Computed values

r2SCAN+U+rVV10 predicts that Br3CoRb (space group P6_3/mmc, No. 194) has a Co–Br nearest-neighbor distance of 2.60 angstrom and a Rb–Br nearest-neighbor distance of 3.67 angstrom.

r²SCAN gives skutterudite Ge12LaPt4 an electronic density of states N(EF) with SO coupling of 0.56 per eV per atom.

r²SCAN gives ZrCuSiAs-type AsLaMnO a spacing between the uppermost valence band and the next one of like spin of 0.00 eV.

r²SCAN gives NbPd15Sn4 (space group P4/mmm, No. 123) a reflectance at 450 nm of 60 %, a reflectance at 550 nm of 66 %, a reflectance at 633 nm of 66 % and a reflectance at 650 nm of 66 %.

r2SCAN+rVV10 gives C15H12BrNO2S (space group P-1, No. 2) a number of electrons in occupied 2p states per C atom of 2.7, an occupied C 2p band centre relative to the VBM of -5.21 eV, a number of electrons in occupied 1s states per H atom of 0.7, an occupied H 1s band centre relative to the VBM of -5.45 eV, a number of electrons in occupied 2p states per O atom of 4.2 and an occupied O 2p band centre relative to the VBM of -4.46 eV.

r²SCAN gives AgS7SiY3 (space group P6_3, No. 173) a single-crystal elastic constant C11 of 120 GPa, a single-crystal elastic constant C12 of 41.3 GPa, a single-crystal elastic constant C13 of 55.3 GPa, a single-crystal elastic constant C33 of 109 GPa and a single-crystal elastic constant C44 of 36.9 GPa.

r²SCAN predicts that Fe2Ga6Sc3 (space group Pnma, No. 62) has a Fe–Ga nearest-neighbor distance of 2.39 angstrom, a NN Fe–Fe separation of 2.49 angstrom, a NN Ga–Ga separation of 2.58 angstrom and a Sc–Ga nearest-neighbor distance of 2.72 angstrom.

r²SCAN predicts that AgAl2Ga2 (space group R-3m, No. 166) has a product of resistivity and electron mean free path along the least favourable axis of 8.57 ×10⁻¹⁶ Ω m².